| Compound | Space group | Case | Method | Remark | Result |
|---|---|---|---|---|---|
| wurtzite ZnO | P63mc | F on O's site, charge +1 | hybrid DFT (HSE06) | - | radial distance R of the 3 nearest Zn atoms from F 2.17 Å; F–Zn bond-stretching force constant (3 nearest Zn neighbours) 0.6 eV/Å²; F–Zn distance (4th nearest Zn atom) 2.23 Å; spring constant along the line from fluorine to the 4th closest zinc atom 0.0 eV/Å² |
| ZnInGaO4 | R3m | F_O, modeled as an ordered structure, defect of charge +1 at the oxygen site surrounded by 1 Ga and 3 Zn atoms | DFT (PBEsol) | its small supercell probably lowers the symmetry | radial distance R of the 2 nearest Zn atoms from F 2.12 Å; F–Zn bond-stretching force constant (2 nearest Zn neighbours) 1.6 eV/Å²; F–Zn distance (3rd nearest Zn atom) 2.12 Å; spring constant for stretching between fluorine and the 3rd closest zinc atom 1.4 eV/Å²; distance between F and its nearest Ga neighbour 2.37 Å; spring constant for stretching between fluorine and the closest gallium atom -1.2 eV/Å² |